Simulation summary

compound; symmetry; system; theory; remark; result
glassy InGaZnO4; -; "In atom (with a share of the trapped electrons; neighbours O at 2.14, 2.19 and 2.25 Å; nearest metal In at 2.97 Å; 1.51 Å from the defect) at an O vacancy (charge 0; the missing O was bonded to 3 In and 1 Ga; nearest metals In at 1.5 Å, In at 2.1 Å, Ga at 2.5 Å, In at 2.8 Å and Ga at 3.5 Å)"; r²SCAN ΔSCF; "not checked against measurements; a learned potential made the glass"; core-level In 3d binding-energy shift (relative to its element's mean in the defect-free film) -0.52 eV
CaSn; Cmcm; axes c < a < b; RPBE + Boltzmann transport with electron-phonon scattering; the same calculation in r2SCAN missed its lab check on Hall coefficients for a constant mean free path; "ordinary weak-field Hall coefficient at 295 K (negative if electron-like) (field along a) -12.1 ×10⁻¹⁰ m³/C; ordinary weak-field Hall coefficient at 295 K (negative if electron-like) (field along b) 5.27 ×10⁻¹⁰ m³/C; ordinary weak-field Hall coefficient at 295 K (negative if electron-like) (field along c) -0.795 ×10⁻¹⁰ m³/C; ordinary weak-field Hall coefficient at 295 K (negative if electron-like) (averaged over directions) -2.53 ×10⁻¹⁰ m³/C; phonon-limited Hall mobility at 295 K (from the means over directions) 5.9 cm²/(V s)"
baddeleyite-type HfO2; -; vacant Hf site, charge +1, spin 1/2, about C1 symmetry, nucleus: Hf with 7 O at 2.01 to 2.36 Å, 2.1 Å from the atom with the most spin; hybrid DFT (HSE06); "a lower, rearranged state exists; the state is in doubt"; "net spin on the atom (in its Voronoi cell) -0.014 electrons; net s spin on the atom (in its PAW sphere) -0.001 electrons; net d spin on the atom (in its PAW sphere) -0.014 electrons"
the gas-phase reaction BCl(NMe2)2 → BCl(NMe2) + NMe2; -; -; a collision-limit estimate on PBE0-D3(BJ); not checked against measurements; "log10 of an upper bound on the high-pressure rate constant in s⁻¹ (200 °C) -28.8; log10 of an upper bound on the high-pressure rate constant in s⁻¹ (300 °C) -20.3; log10 of an upper bound on the high-pressure rate constant in s⁻¹ (400 °C) -14.3"
Ru(0001) surface with a 1/4 ML p(2×2) oxygen adlayer in hcp hollow sites; -; "surface Ru atom (bonded to 9 Ru, and to Cl of the adsorbate; 1.2 Å below the adsorbate-free surface's top heavy atom; one of 2 alike) beside reacted SiH2Cl2 (split into ClHSi (on O and Ru), H (on Ru) and Cl (on Ru)), coverage 0.99 × 10¹⁴ cm⁻²"; r²SCAN ΔSCF on r²SCAN+rVV10 geometries; "its lab check passed, but had no case like this; other products may be lower"; "core-level Ru 3d5/2 binding energy (from the Fermi level, calibrated to one measured line) 279.68 eV; core-level Ru 3d5/2 binding-energy shift (relative to the substrate's own line) -0.31 eV; initial-state part of the Ru 3d5/2 shift (relative to the substrate's own line) -0.25 eV; final-state (screening) part of the Ru 3d5/2 shift (relative to the substrate's own line) -0.06 eV"
single adatom of Mo on W(110) with one quarter of its top-layer sites taken by Ta; -; -; transition-state theory on r²SCAN+rVV10; "not checked against measurements; the added element's arrangement is assumed"; "rate per path of hopping in the easiest direction (25 °C) 7.6e-12 s⁻¹; rate per path of hopping in the easiest direction (100 °C) 4.1e-07 s⁻¹; rate per path of hopping in the easiest direction (250 °C) 0.10 s⁻¹; rate per path of hopping in the easiest direction (400 °C) 100 s⁻¹"
BAs; F-43m; slip by 1/6[11-2] on (111), in the glide set; DFT (r2SCAN); -; slip vector length 1.953 Å
ligand dissociation MoO(acac)* → acac* + MoO* on the (111) facet of Mo; -; acac: acetylacetonate; harmonic transition-state theory on r²SCAN+rVV10//rev-vdW-DF2; "the same calculation in rev-vdW-DF2 missed its lab check on barriers; only an estimate, as no saddle converged"; "log10 of the forward rate constant in s⁻¹ (200 °C) 0.6; log10 of the forward rate constant in s⁻¹ (300 °C) 2.9; log10 of the forward rate constant in s⁻¹ (400 °C) 4.5; log10 of the backward rate constant in s⁻¹ (300 °C, per site at unit coverages) 2.5"